{"compound": "Zr5Al2C3", "space_group": "C2/m, #12", "system": "neutral C vacancy defect (site 2 of 2), 30-atom cell, μi = μi(pure element)", "method": "r2SCAN+D3(BJ)-ATM", "remark": "doubtful: it includes the strain energy of another functional's geometry", "formation enthalpy [eV]": 3.41}